DFT results

La<sub>3</sub>ZnIn<sub>2</sub>(1 1 0) surface (space group #123), 5.3-Å-thick slab / HSE03+SOC (remark: doubtful: it includes the strain energy of another functional's geometry) / surface energy per unit area: 0.81 J/m2
TaNbC(11-20) surface (space group #156), 7.8-Å-thick slab / DFT-PBEsol / surface energy per unit area: 3.54 J/m2
LiTbSe<sub>2</sub>(11-20) surface (space group #166), 8.1-Å-thick slab / DFT-PBEsol / surface energy per unit area: 0.79 J/m2
Ru<sub>2</sub>Pt<sub>2</sub>NiAl<sub>5</sub>(1 1 0) surface (space group #123), 6.4-Å-thick slab / DFT-PBEsol / surface energy per unit area: 1.84 J/m2
CoPd2 (space group C2/m), (001) surface, 11.9 Å film / EAM (force field) / surface energy per unit area: 1.59 J/m2
NiCuAl<sub>4</sub>(10-10) surface (space group #164), 9.8-Å-thick slab / MACE-MPA-0 (machine-learned potential) / surface energy per unit area: 1.00 J/m2
baryte (BaSO<sub>4</sub>), (1 0 0) slab, 13.3-Å-thick slab / DFT (LDA) (remark: doubtful: it includes the strain energy of another functional's geometry) / surface energy per unit area: 0.70 J/m2
ordered InTe<sub>0.5</sub>S<sub>0.5</sub>(1 1 0) surface (space group #31), 6.3-Å-thick slab / AM05 (remark: doubtful: it includes the strain energy of another functional's geometry) / surface energy per unit area: 0.08 J/m2
ScRhPtIn(1 0 0) surface (space group #119), 12.8-Å-thick slab / MACE-MPA-0 (machine-learned potential) / surface energy per unit area: 1.29 J/m2
SnSeTe(0 1 0) surface (space group #62), 8.0-Å-thick slab / DFT-PBEsol / surface energy per unit area: 0.26 J/m2
La<sub>3</sub>Rh<sub>2</sub>NiSn<sub>3</sub>(10-10) surface (space group #189), 19.4-Å-thick slab / vdW-DF3-opt2 (remark: doubtful: it includes the strain energy of another functional's geometry) / surface energy per unit area: 1.27 J/m2
Ba2In2Bi2P (space group C2/m), (010) surface, 10.8 Å film / PET-OMAD-S (machine-learned potential) / surface energy per unit area: 0.58 J/m2
CdCN<sub>2</sub>(10-10) surface (space group #166), 6.1-Å-thick slab / PET-MAD-S 1.6 (machine-learned potential) / surface energy per unit area: 0.72 J/m2
Ba<sub>2</sub>RhNi(11-20) surface (space group #160), 4.2-Å-thick slab / r2SCAN+rVV10 / surface energy per unit area: 0.73 J/m2
ScZrS(1 0 0) surface (space group #129), 7.2-Å-thick slab / MACE-MPA-0 (machine-learned potential) / surface energy per unit area: 1.17 J/m2
Sc<sub>6</sub>BiO<sub>12</sub>(11-20) surface (space group #148), 9.4-Å-thick slab / r2SCAN+D3(BJ)-ATM / surface energy per unit area: 1.51 J/m2
BeZn2Te3 (space group Imm2), (100) surface, 6.3 Å film / r2SCAN+rVV10 (remark: doubtful: it includes the strain energy of another functional's geometry) / surface energy per unit area: 0.48 J/m2
Sr2Ga3 (space group Fdd2), (100) surface, 13.0 Å film / PET-OMat-S (machine-learned potential) / surface energy per unit area: 0.52 J/m2
ordered Cd<sub>0.5</sub>Zn<sub>0.5</sub>S(1 0 0) surface (space group #33), 10.2-Å-thick slab / vdW-DF2 (remark: doubtful: it includes the strain energy of another functional's geometry) / surface energy per unit area: 0.44 J/m2
V<sub>5</sub>Cr(1 0 0) surface (space group #65), 4.1-Å-thick slab / DFT-PBEsol / surface energy per unit area: 2.85 J/m2
Co<sub>2</sub>Ni(0 0 1) surface (space group #141), 5.2-Å-thick slab / PET-OMat-S (machine-learned potential) / surface energy per unit area: 2.48 J/m2
CaNbBi<sub>2</sub>O<sub>8</sub>(0 1 0) surface (space group #65), 10.7-Å-thick slab / MACE-MPA-0 (machine-learned potential) / surface energy per unit area: 0.38 J/m2
Ta<sub>4</sub>NbW(1 1 0) surface (space group #123), 9.2-Å-thick slab / DFT (LDA) (remark: doubtful: it includes the strain energy of another functional's geometry) / surface energy per unit area: 2.71 J/m2
MgY<sub>2</sub>Sc(1 1 0) surface (space group #99), 14.9-Å-thick slab / hybrid DFT (HSE06) (remark: doubtful: it includes the strain energy of another functional's geometry) / surface energy per unit area: 1.00 J/m2
Ta<sub>5</sub>Pt(0 1 0) surface (space group #65), 6.7-Å-thick slab / MACE-MPA-0 (machine-learned potential) / surface energy per unit area: 2.79 J/m2
SrBiO2Br (space group P21/m), (010) surface, 8.5 Å film / HSE12 (remark: doubtful: it includes the strain energy of another functional's geometry) / surface energy per unit area: 0.44 J/m2
PoGa<sub>2</sub>Se<sub>4</sub>(1 0 0) surface (space group #87), 7.5-Å-thick slab / hybrid DFT (HSE06) (remark: doubtful: it includes the strain energy of another functional's geometry) / surface energy per unit area: 0.17 J/m2
K<sub>3</sub>LaBr<sub>6</sub>(11-20) surface (space group #148), 12.4-Å-thick slab / SOGGA (remark: doubtful: it includes the strain energy of another functional's geometry) / surface energy per unit area: 0.21 J/m2
LaYO<sub>3</sub>(10-11) surface (space group #191), 4.0-Å-thick slab / SevenNet-0 (machine-learned potential) / surface energy per unit area: 0.50 J/m2
Mg<sub>8</sub>Ag<sub>2</sub>In(0 1 0) surface (space group #44), 14.2-Å-thick slab / DFT-PBEsol / surface energy per unit area: 0.81 J/m2
Mg<sub>2</sub>Ti<sub>4</sub>CN(11-20) surface (space group #164), 7.6-Å-thick slab / DFT (LDA) (remark: doubtful: it includes the strain energy of another functional's geometry) / surface energy per unit area: 2.23 J/m2
beta-WP<sub>2</sub>(1 0 0) surface, 7.9-Å-thick slab / DFT-PBEsol / surface energy per unit area: 2.69 J/m2